First-principles data

Q: What does LAK + Boltzmann transport with a constant mean free path give for hexagonal Lu1 Rh1 Sn1 (No. 189) (r2SCAN structure) (remark: not checked against measurements)?
A: The three-axis average of the transverse orbital MR at a field-mean free path product of 100 T nm is 1.0 %, the three-axis average of the transverse orbital MR at a field-mean free path product of 1000 T nm is 25 %, the orbital Δρ/ρ (B ∥ I, three-axis average, Bℓ = 100 T nm) is 0.37 % and the orbital Δρ/ρ (B ∥ I, three-axis average, Bℓ = 1000 T nm) is 7.6 %.

Task: estimate the DFT-LDA result for a (001) superlattice of rock-salt SrO and BaO (2 and 1 cation planes in turn, stress-free, space group I4/mmm, pseudocubic axes a ≤ b, single domain at 0 K and fixed strain) (remark: not checked against measurements).
Answer: average static dielectric constant 46.0, out-of-plane static dielectric constant 76.1, static dielectric tensor component ε_aa 30.9, static permittivity ε_b 30.9 and static ε_r along c 76.1